First-principles data

Within HSE06 ΔSCF on r2SCAN+rVV10 geometries, a surface Hf atom (bonded to 6 O, and to C of the adsorbate; 0.7 Å below the adsorbate-free surface's top heavy atom) beside the adsorbed product of the step GaEt3 → GaEt2* + Et* on pristine (-111) facet of m-HfO2 (areal coverage of 0.76 per square nanometer) (remark: its lab check passed, but had no case like this; its calibration, in a metal, may not carry over; the product may have lower forms; less sure for a transition metal in a compound) is found to have a Hf 4f7/2 binding energy (referenced to the vacuum level of the adsorbate-free surface, calibrated to one measured line) of 21.04 eV.